Calculated properties

Ga₃In₃As₅Sb (Pmm2), Pb_In defect (next to 4 As), 1 in 6 by DFT-HSE06 (remark: doubtful) => ΔE_sub 1.5 eV
Rh₃Y₂Ge (R3̄m), Ga_Ge defect, 1 in 4 by DFT-r2SCAN => unit-cell edge length a 5.575 angstrom, c 11.82 angstrom, mean dopant–neighbour distance over the 6 closest atoms 2.555 angstrom, relative change in volume per atom 0.127 %
InZnCsCl₆ (112̄0) surface (P312), 12.9 Å film by DFT-r2SCAN => surface energy σ 0.1 J/m2
Ta₂Y₅LaO₁₄ (C2/m), far pair by SCAN+rVV10 (remark: doubtful: it includes the strain energy of another functional's geometry) => pair interaction energy E_int (negative values indicate attraction) -0.026 eV